elementary step cyclo[C(CF3)CHC(CF3)OSiO]* → SiOC(CF3)(CHC(CF3)(O))* on the Ir(111) surface / RPBE//rev-vdW-DF2 (remark: not checked against measurements) / reaction energy at infinite separation of the adsorbed species: 0.61 eV